Simulation summary

Q: What does r2SCAN give for BaPr2ZnO5 (space group I4/mcm)?
A: The bulk modulus is 125 GPa.